First-principles data

## trigonal AlSiO₃ (P3̄1m), uniaxial strain ε = +2% along [11̄00]
TASK results
calculated bandgap energy: 6.82 eV

## orthorhombic H₄Hg₂N₂BrCl (Pmm2)
DD-r2SCANH results
calculated bandgap energy: 4.44 eV

## rhombohedral Pb₂Zn₃S₅ (R3m)
r²SCAN results
calculated bandgap energy: 0.90 eV

## monoclinic MgBeMn₂Te₄ (Cm), uniaxial strain ε = +4.5% along [010]
GW (G0W0 from r2SCAN) results
calculated bandgap energy: 3.13 eV

## rhombohedral AgSn₂Sb (R3̄m), (0001) in-plane biaxial strain of -1.5%, no out-of-plane cell relaxation
r²SCAN results
calculated bandgap energy: 0.00 eV

## orthorhombic Y₂TaN₃O (Immm), pressurized to 10 GPa
N12-SX results
calculated bandgap energy: 1.24 eV

## tetragonal SrCaF₄ (P4/mmm), ε_biax = -3% in the (001) plane
TASK results
calculated bandgap energy: 10.34 eV

## NaLiZnTe2 (P3m1)
ωB97X results
calculated bandgap energy: 5.90 eV